When La₆Mg₂₃As (Fm3̄m) is calculated with r2SCAN, the absorption of a small sphere in water (400 to 700 nm) is 19 μm²/μm³ and the absorption of a small sphere in water (700 to 1350 nm) is 3.9 μm²/μm³.

When BaPdGa₃ (Cmcm) is calculated with r2SCAN, the elastic constant (C11) is 111 GPa, the elastic constant (C12) is 48.7 GPa, the elastic constant (C13) is 45.4 GPa, the elastic constant (C22) is 111 GPa, the elastic constant (C23) is 47.0 GPa and the elastic constant (C33) is 95.7 GPa.

We ran r2SCAN+rVV10 on BaSr₄S₅ (Immm) and found that its elastic constant (C11) is 94.2 GPa, its elastic constant (C12) is 18.0 GPa, its elastic constant (C13) is 44.4 GPa, its elastic constant (C22) is 120 GPa, its elastic constant (C23) is 18.4 GPa and its elastic constant (C33) is 95.3 GPa.

We ran r2SCAN+U+rVV10 on FrCoCl₃ (P6₃/mmc) and found that its bulk over shear modulus is 1.81, its longitudinal sound speed is 2.84 km/s, its transverse sound speed is 1.60 km/s, its mean sound speed is 1.78 km/s, its Debye temperature is 176 K and its minimum lattice thermal conductivity is 0.37 W/(m K).